When monoclinic YAsO3 (space group P21/m) is calculated with DFT (r2SCAN), the theoretical E_gap is 3.05 eV.

When Pb2OICl (space group Cmme) is calculated with hybrid DFT (HSE06), the theoretical E_gap is 2.64 eV.

When orthorhombic Ba3In9Bi2 (space group Immm) is calculated with DFT (r2SCAN), the theoretical E_gap is 0.00 eV.

When triclinic C24H32N2NiO10 (space group P-1) is calculated with r2SCAN+rVV10, the theoretical E_gap is 2.21 eV.